phonons alone in PBEsol, at 300 K predicts that Ca2N (R-3m) has a mean free path of electrons at 300 K of 29.5 nm.